Compound & Symmetry & Functional & Result & measured \\
\hline
NiLi$_{2}$S$_{2}$ & P$\bar{3}$m1 & r2SCAN+rVV10 & volume per atom 14.4 Å³ per atom & - \\
IrMnHf$_{2}$ & P4/mmm & r²SCAN & volume per atom 16.5 Å³ per atom & - \\
thallium monofluoride-I & - & r2SCAN+rVV10 & theoretical direct gap E$_{g}$^dir 3.24 eV & - \\
LuCCl & C2/m & r2SCAN+rVV10 & volume per atom 18.3 Å³ per atom & - \\
Rh$_{2}$SrGe$_{2}$ & I4/mmm & r²SCAN & volume per atom 19.1 Å³ per atom & - \\
CrSiO3(OH) & Pm & r²SCAN & shear modulus G 161 GPa; modulus of elasticity 386 GPa & - \\
TeOF2 & P21 & r2SCAN+rVV10 & enthalpy of formation -1.87 eV per atom & - \\
PtHg$_{2}$I$_{6}$ & P$\bar{1}$ & HSE & theoretical direct gap E$_{g}$^dir 1.34 eV & - \\
dicalcium manganate & Cmce & r²SCAN & enthalpy of formation -2.82 eV per atom & - \\
Co$_{3}$Mn$_{2}$O$_{10}$H$_{4}$ & Cm & r2SCAN+rVV10 & volume per atom 7.6 Å³ per atom & - \\
rutile NiF2 & P42/mnm & GGA-PBE & calculated density 4.66 g/cm3; energy above the convex hull of competing phases -298 meV per atom; crystal binding energy relative to isolated atoms 4.07 eV per atom & density 4.72 g/cm³ (pycnometry in benzene), cohesive energy 4.26 eV per atom (heats of formation) \\
lanthanum monogermanide & Cmcm & r²SCAN & shear modulus G 36 GPa; modulus of elasticity 90 GPa & - \\
MoFeLiO$_{4}$Cl & P2$_{1}$/m & r2SCAN+U & theoretical direct gap E$_{g}$^dir 2.36 eV & - \\
Na2FeHfS4 & I-4 & HSE & theoretical band gap E$_{g}$ 3.17 eV & - \\
AlNaCs$_{2}$Sb$_{2}$ & Ibam & GGA-PBE & total magnetic moment per atom 0.00 Bohr magnetons per atom & - \\
BiCsS$_{2}$ & R$\bar{3}$m & HSE & theoretical band gap E$_{g}$ 1.91 eV & BiCsS2 (β, CsSbS2 type, P21/c): band gap 1.43 eV \\